Simulation summary

| Formula | Case | Method | Remark | Relaxation energy (charge +1, from the geometry of charge 0) [eV] | Relaxation energy (charge 0, from the geometry of charge +1) [eV] |
|---|---|---|---|---|---|
| alpha-alumina | N substitutional on O, M_tot = 0 μ_B at q = +1, M_tot = 1 μ_B at q = 0 | HSE06 | the spin is unsure; a lower electronic state was found; such values missed their lab check | 1.86 | 5.08 |